Simulation summary

compound & symmetry & method & remark & heat of formation [eV atom⁻¹] & experiment \\
\hline
YRhPO & P4/nmm & rSCAN & - & -2.3 & - \\
AsSeF & P21/m & HSE06+D3(BJ) & - & -0.9 & - \\
cesium zirconium chloride (Cs2ZrCl6) & P-3m1, #164 & r2SCAN+rVV10 & - & -2.4 & Cs2ZrCl6 (Fm-3m): formation enthalpy = -1992 kJ/mol (298 K) \\
Ba2SrSb2AsP3 & Cm, #8 & DFT-PBEsol & - & -0.7 & - \\
Sc6Se5S & P-62m, #189 & DFT-PBEsol & - & -1.7 & - \\
BiInSb2Se6 & R3m & r2SCAN+D4 & doubtful: it includes the strain energy of another functional's geometry & -0.4 & - \\
TiNbN2 & Pmma, #51 & MS-B86bl & - & -1.3 & - \\
Ta2WNi & P4/mmm & DFT-PBEsol & - & -0.1 & - \\
Ta2W7 & P-3m1, #164 & LAK & doubtful: it includes the strain energy of another functional's geometry & -0.1 & - \\
YB2C2 & I4/mcm, #140 & DFT-HSE06 & - & -0.5 & - \\
ZrTiSi & P4/nmm, #129 & SCAN & doubtful: it includes the strain energy of another functional's geometry & -0.8 & - \\
Cd3Sb2 & P-3m1 & DFT-HSE06 & doubtful: it includes the strain energy of another functional's geometry & 0.0 & Cd3Sb2 (phase not stated): formation enthalpy = -4 kcal/mol (298 K) \\
CsNaHgSe2 & I-4m2, #119 & RPA@r2SCAN & - & -1.0 & - \\
Cs2MgCdAsP & I212121, #24 & DFT-r2SCAN & - & -0.7 & - \\
BaGaAlTe4 & P4/nbm, #125 & MS1 & - & -0.9 & - \\
NbRuBi & F-43m & DFT-PBEsol & - & -0.1 & - \\